Within HSE06-D3//r²SCAN+rVV10, O<sub>3</sub>/α-cristobalite SiO<sub>2</sub>(101) with 4.9 NH<sub>2</sub> nm⁻² (coverage 0.61 per nm², reacted: split into NOH2 (with NH2 from the surface, unbound) and O2 (on Si), 1 O-O bond opened) (remark: not checked against measurements; the surface is metastable, as it has a lower form; other products may be lower) is found to have a ΔE<sub>ads</sub>, reactive, from the gas phase (exothermic < 0) of -1.17 eV.
Within RPBE-D3//r²SCAN+rVV10, pyridine adsorbed on Ge(100)-(2×1), with one SH and one H on each dimer, and every SH on the same side of the row (coverage 0.78 per nm², reacted: C5H6N (with H from the surface, unbound)) (remark: not checked against measurements; other products may be lower) is found to have a ΔE<sub>ads</sub>, reactive, from the gas phase (exothermic < 0) of -0.66 eV.
Within r²SCAN+rVV10, CF<sub>2</sub>/m-ZrO<sub>2</sub>(001) (clean surface) (coverage 0.93 per nm², reacted: split into CF (on O and Zr) and F (on Zr), 1 C-F bond opened) (remark: not checked against measurements; the surface is metastable, as it has a lower form; other products may be lower) is found to have a ΔE<sub>ads</sub>, reactive, from the gas phase (exothermic < 0) of -4.41 eV.
F2 adsorbed on bare hexagonal La2O3(0001) (coverage 0.83 per nm², reacted: split into 2 × F (on La), 1 F-F bond opened) was studied in ωB97M-V//r²SCAN+rVV10 (remark: not checked against measurements), where its ΔE<sub>ads</sub>, reactive, from the gas phase (exothermic < 0) equals -5.47 eV.
OH adsorbed on GaAs(100)-(2×2), ending in As dimers with one H each (coverage 0.78 per nm², reacted: OH2 (with H from the surface, unbound)) was studied in r²SCAN+rVV10 (remark: not checked against measurements; other products may be lower), where its ΔE<sub>ads</sub>, reactive, from the gas phase (exothermic < 0) equals -2.51 eV.
the O<sub>2</sub> adsorption complex on clean Ni(100) (coverage 1.04 per nm², reacted: split into 2 × O (on Ni), 1 O-O bond opened) was studied in r²SCAN+rVV10 (remark: this method missed its lab check; other products may be lower), where its ΔE<sub>ads</sub>, reactive, from the gas phase (exothermic < 0) equals -6.18 eV.
SiH2(NEt2)2 adsorbed on hydroxylated bixbyite In2O3(111), with 3.4 bridging OH per nm² (coverage 0.56 per nm², reacted: split into SiC8H21N2 (on O) and H (on O), 1 Si-H bond opened) was studied in r²SCAN+rVV10 (remark: not checked against measurements; electrons probably enter the slab's conduction band, so it's sensitive to the cell and method; other products may be lower), where its ΔE<sub>ads</sub>, reactive, from the gas phase (exothermic < 0) equals -2.32 eV.
Within rev-vdW-DF2//r²SCAN+rVV10, B2H6 adsorbed on fluorinated rutile TiO2(110), with 5.2 terminal F and 5.2 bridging F per nm² (coverage 0.87 per nm², reacted: split into B2H5F (with F from the surface, unbound) and HF (with F from the surface, unbound), 1 B-H bond opened) (remark: not checked against measurements; electrons probably enter the slab's conduction band, so it's sensitive to the cell and method; depends on the slab's thickness; the surface is metastable, as it has a lower form; other products may be lower) is found to have a ΔE<sub>ads</sub>, reactive, from the gas phase (exothermic < 0) of -1.13 eV.
SiH<sub>2</sub>Cl<sub>2</sub> on clean β-Si<sub>3</sub>N<sub>4</sub>(10-10) (coverage 0.76 per nm², reacted: split into SiH2Cl (on N) and Cl (on Si), 1 Si-Cl bond opened) was studied in HSE06-D3//r²SCAN+rVV10 (remark: not checked against measurements; other products may be lower), where its ΔE<sub>ads</sub>, reactive, from the gas phase (exothermic < 0) equals -4.38 eV.
Si<sub>2</sub>Cl<sub>6</sub> on GaN(0001) with 75% of top Ga sites capped by NH<sub>2</sub> and 25% by NH<sub>3</sub> (coverage 0.95 per nm², reacted: split into Si2NH2Cl5 (with NH2 from the surface, unbound) and Cl (on Ga), 1 Si-Cl bond opened) was studied in r²SCAN+rVV10 (remark: not checked against measurements; the slab has an unscreened polarization field; other products may be lower), where its ΔE<sub>ads</sub>, reactive, from the gas phase (exothermic < 0) equals -1.61 eV.
Within r²SCAN+rVV10, CF<sub>2</sub> on Si(111) whose top Si atoms each carry one OH (coverage 0.87 per nm², reacted: its C on 2 Si, inserted into a surface bond, and in the surface 1 Si-Si bond opened) (remark: not checked against measurements; an idealized termination; other products may be lower) is found to have a ΔE<sub>ads</sub>, reactive, from the gas phase (exothermic < 0) of -1.69 eV.
HCOOH/aminated m-HfO<sub>2</sub>(001) (3.8 μ-NH<sub>2</sub> and 3.8 μ-OH per nm²) (coverage 0.95 per nm², reacted: split into CHO2 (on Hf) and H (on N), 1 O-H bond opened) was studied in ωB97M-V//r²SCAN+rVV10 (remark: not checked against measurements; the surface is metastable, as it has a lower form; other products may be lower), where its ΔE<sub>ads</sub>, reactive, from the gas phase (exothermic < 0) equals -1.85 eV.
Within RPBE-D3//r²SCAN+rVV10, pyridine adsorbed on chlorinated α-Al2O3(0001), with 5.1 terminal Cl and 5.1 bridging OH per nm² (coverage 0.73 per nm², reacted: C5H6N (with H from the surface, unbound)) (remark: not checked against measurements; other products may be lower) is found to have a ΔE<sub>ads</sub>, reactive, from the gas phase (exothermic < 0) of -1.63 eV.
XeF<sub>2</sub> adsorbed on bare wurtzite-phase ZnO(10-10) (coverage 0.75 per nm², reacted: split into Xe (on Zn) and 2 × F (on Zn), 2 Xe-F bonds opened) was studied in r²SCAN+rVV10 (remark: not checked against measurements; other products may be lower), where its ΔE<sub>ads</sub>, reactive, from the gas phase (exothermic < 0) equals -2.74 eV.
Within rev-vdW-DF2, Co2(CO)6(HC≡CtBu) adsorbed on the clean Ti(0001) surface (coverage 0.84 per nm², reacted: 1 of its Co on 3 Ti, 1 of its O on 1 Ti, 5 of its C on 3 Ti, 4 of its O on 3 Ti, 1 of its Co on 2 Ti, rearranged, and in the adsorbate 1 Co-Co bond opened and 1 C-C and 1 Co-C bonds formed) (remark: the same calculation in r2SCAN+rVV10 missed its lab check; the program warned about an electronic state; other products may be lower) is found to have a ΔE<sub>ads</sub>, reactive, from the gas phase (exothermic < 0) of -14.83 eV.
MoF<sub>6</sub> adsorbed on the clean AlN(10-10) surface (coverage 1.08 per nm², reacted: split into MoF4 (on Al and N) and 2 × F (on Al), 2 Mo-F bonds opened) was studied in HSE06-D3//r²SCAN+rVV10 (remark: not checked against measurements; other products may be lower), where its ΔE<sub>ads</sub>, reactive, from the gas phase (exothermic < 0) equals -7.49 eV.